| compound | symmetry | method | electronic density of states near the Fermi level (within about 0.2 eV) [states/eV per atom] | spin polarisation in the vicinity of the Fermi level [%] | maximum local spin moment [μ_B] |
|---|---|---|---|---|---|
| intermetallic RhCo4 | R-3m | r2SCAN meta-GGA | 0.878 | -67.12 | 2.043 |